Computed values

RPBE against the same mixture gives the Ba-Cu-Bi compound BaCuBi in P6_3/mmc (compare: mixture) a RPBE reaction energy for formation from the competing phases of 20 meV per atom. DFT-HSE06 gives LaCrOS in P4/nmm a calculated band-gap energy of 1.78 eV. r2SCAN+U+rVV10 gives vanadium molybdenum oxide (VMo3O6) in R3 a cell volume per atom of 11.5 Å3/atom. r2SCANh predicts that GaAlP2 in P63mc has an E_f of -0.65 eV per atom.